First-principles data

optB88-vdW gives LaCo (#194) an electronic density of states near the Fermi level (within about 0.2 eV) of 0.723 states/eV per atom, an average band velocity magnitude at E$_{F}$ of 3.577 10⁵ m/s, a degree of spin polarisation around E$_{F}$ of -1.12 % and a largest on-site spin moment of 0.583 μB. hybrid DFT (HSE06) gives ZrMn2 (Fd-3m) a net magnetic moment μ of 1.65 Bohr magnetons per atom. CAM-B3LYP predicts that Cs$_{2}$TaSBr$_{5}$ (#107) has a computed min. direct gap of 5.983 eV. N12 predicts that CoPtGa$_{8}$ (#65) has an electronic density of states near the Fermi level (within about 0.2 eV) of 0.492 states/eV per atom. DFT (r2SCAN) gives Bi2Se3O10 (C2/c) an electron effective mass of 1.28 m_e. vdW-DF gives LaCN$_{2}$Cl (#11) (biaxially strained by -3.6% in the (001) plane, cell otherwise fixed) a computed energy gap of 3.44 eV. hybrid DFT (HSE06) predicts that NbW$_{2}$Ge$_{2}$Si$_{4}$ (#42) has a ΔH$_{f}$ of -0.28 eV/atom. DFT (LDA) predicts that Cs$_{2}$H$_{2}$Te (#15) (+1% (010) biaxial strain) has an electron effective mass of 0.60 m_e. DFT (PBEsol) predicts that Ta2Ir5RuGe4 (I4/mmm) has a cell volume per atom of 14.5 Å3/atom. DFT (PBEsol) predicts that Co$_{4}$NiCu$_{3}$ (#166) (pressure: 7.5 GPa) has a net magnetic moment μ of 0.84 Bohr magnetons per atom. HISS predicts that TaRuFeAl (F-43m) has an elastic constant C$_{44}$ of 191.7 GPa, an isotropic Poisson ratio (VRH) of 0.219, a longitudinal wave velocity of the polycrystalline aggregate of 6.666 km/s, a polycrystalline transverse sound velocity of 3.997 km/s and a Debye characteristic temperature from elastic data of 553.2 K. optB88-vdW predicts that HgInTeI (#156) (+0.8% (0001) biaxial strain) has an E$_{strained}$ − E$_{unstrained}$ of 0.624 meV atom⁻¹ and an average in-plane stress (σ$_{xx}$ + σ$_{yy}$)/2 (tensile > 0) of 0.346 GPa. WC predicts that Sr2Cd3ZnGa4 (P-4m2) (remark: doubtful) has an electronic density of states near the Fermi level (within about 0.2 eV) of 0.338 states/eV per atom. EAM (force field) predicts that CoPd2Ni4 (R3m) has an elastic constant C$_{44}$ of 51.21 GPa, an isotropic Poisson ratio (VRH) of 0.333, a longitudinal wave velocity of the polycrystalline aggregate of 4.859 km/s, a polycrystalline transverse sound velocity of 2.432 km/s and a Debye characteristic temperature from elastic data of 351.8 K. DFT (PBEsol) predicts that Ca2VInAl2S8 (P-42m) has a Voigt–Reuss–Hill shear modulus of 17.59 GPa, a modulus of elasticity (Hill average) of 46.20 GPa, an elastic constant C$_{11}$ of 63.57 GPa, an elastic constant C$_{12}$ of 26.21 GPa, an elastic constant C$_{13}$ of 19.72 GPa and an elastic constant C$_{33}$ of 123.0 GPa. DFT (PBEsol) gives Rb2InH5 (P4/mmm) a directional harmonic mean hole mass ⟨1/m$_{h}$*⟩⁻¹ of 0.689 m_e, a Voigt–Reuss–Hill shear modulus of 11.81 GPa, a modulus of elasticity (Hill average) of 28.84 GPa, an elastic constant C$_{11}$ of 33.34 GPa and an elastic constant C$_{12}$ of 1.21 GPa. DFT (PBEsol) predicts that MoMnFeGa (#216) has an elastic constant C$_{44}$ of 125.8 GPa, an isotropic Poisson ratio (VRH) of 0.304, a longitudinal wave velocity of the polycrystalline aggregate of 6.608 km/s, a polycrystalline transverse sound velocity of 3.505 km/s and a Debye characteristic temperature from elastic data of 507.2 K. DFT (PBEsol) gives PbTi$_{3}$O$_{7}$ (#11) (under uniaxial strain of -3% in the [100] direction) a computed min. direct gap of 2.369 eV. DFT (r2SCAN) predicts that Nb$_{3}$Ru$_{2}$Mo$_{2}$ (#166) has a cell volume per atom of 15.9 Å3/atom. r2SCAN+D3(BJ) gives C6H15N3O7 (P21) (at 3 GPa) a dilatation ΔV/V of -11.33 %. DFT (r2SCAN) predicts that Cu$_{2}$ZnSiSSe$_{3}$ (#1) has an electron effective mass of 0.16 m_e. HSE06+D3(BJ) predicts that TiSn4 (Cmmm) has a cell volume per atom of 23.7 Å3/atom. hybrid DFT (HSE06) gives Ta$_{5}$Fe$_{4}$Cu (#123) (lattice fixed to that of Hf$_{5}$Fe$_{4}$Cu) a computed energy gap of 0.00 eV. PET-OMAD-S (machine-learned potential) gives Sr2Mg2ZnHg3Si4 (P1) (remark: doubtful) a Voigt–Reuss–Hill shear modulus of 24.72 GPa, a modulus of elasticity (Hill average) of 64.47 GPa, a highest phonon frequency at q = 0 for the cell used in the calculation of 345.5 cm-1, an energy relative to the Cm ordering with 39% unlike pairs of -3.097 meV atom⁻¹, an isotropic Poisson ratio (VRH) of 0.304 and a longitudinal wave velocity of the polycrystalline aggregate of 3.686 km/s.